Calculated properties

| Crystal | Symmetry | Case | Theory | Average volume per atom [A^3/atom] |
|---|---|---|---|---|
| Al5GaAs4Sb2 | P1, no. 1 | +1% biaxial strain in the (100) plane | CHGNet 0.3.0 (machine-learned potential) | 25.6 |